BaSrAg2 (space group Fm-3m); r2SCAN meta-GGA; K0 28 GPa